RPBE predicts that C at the coincidence interface of Rh(111) with TiN(001) (one solute atom per 1.00 nm², matched at 16:11 surface cells, rotated by 4.3°, TiN strained by 2.4% and -0.8%) (remark: not checked against measurements; an idealized interface, with no sites tried inside the TiN) has an impurity segregation energy at the preferred site with respect to an interstitial position in bulk Rh (negative = exothermic) of -0.66 eV.
RPBE predicts that B at the Rh/SiO2 coincidence phase boundary, (111) plane of Rh against the O-terminated (0001) plane of α-quartz SiO2 (interfacial solute density of one atom per 0.81 nm², 13:4 surface cells in coincidence at 13.9°, SiO2 side strained by -1.5% and -1.5%) (remark: not checked against measurements; an idealized interface, with no sites tried inside the SiO2) has an impurity segregation energy at the preferred site with respect to an interstitial position in bulk Rh (negative = exothermic) of -3.09 eV.